* W₈Ge₂GaSi₁₃ (space group I4mm), close pair: r2SCAN (remark: doubtful: the reference from which the result counts may be unsound) defect pairing energy (negative when pairing is favourable) 0.145 eV
* hafnium niobium carbide (Hf₂Nb₁₆C₁₅) (space group P1), close pair: HSE06 (remark: doubtful: it includes the strain energy of another functional's geometry) defect pairing energy (negative when pairing is favourable) 0.139 eV
* Ca₆Mg₃Cu₁₀Au₂Ga₉ (space group P2), far pair: PBEsol (remark: doubtful: the reference from which the result counts may be unsound) defect pairing energy (negative when pairing is favourable) -0.480 eV
* La₆Cu₃Zn₁₀In₂Ga₉ (space group P2), far pair: r2SCAN defect pairing energy (negative when pairing is favourable) 0.221 eV